We ran r2SCAN on Sc3AsTe2 (C2/m) and found that its energy of formation is -1.44 eV per atom.